We ran r2SCAN meta-GGA on a (100)-oriented CaFe2O4-type monocalcium gallate surface and found that its ionization energy is 4.36 eV.
When FeGaGe (Fddd) is calculated with r2SCAN+DMFT at 600 K with a fixed double counting, the magnetic ions' share of the states at the poorer edge of the gap by DMFT, taken as 0 if there is no gap or a wide band sets it is 0.00 %.